Q: What does TASK on r2SCAN geometries give for SiGe (F-43m) with Ga on 1.56% of the Si sites (3.7×10²⁰ cm⁻³) (ordered alloy, periodic array of neutral dopants, at the undoped r2SCAN lattice, no spin-orbit coupling) (remark: not checked against measurements)?
A: The number of free holes per dopant atom is 1.